D022 Al₃Ti / optB88-vdW//rev-vdW-DF2 / heat of formation at 298 K from harmonic phonons: -0.400 eV atom⁻¹